NaC2O2 (P21/c) was studied in r2SCAN, where its minimum C–O interatomic distance equals 1.25 Å and its minimum Na–O interatomic distance equals 2.32 Å.

Within r2SCAN, Zr$_{4}$AlN$_{2}$S (P$\bar{6}$m2) is found to have an elastic modulus c$_{11}$ of 267 GPa, an elastic modulus c$_{12}$ of 108 GPa, an elastic modulus c$_{13}$ of 107 GPa, an elastic modulus c$_{33}$ of 285 GPa and an elastic modulus c$_{44}$ of 123 GPa.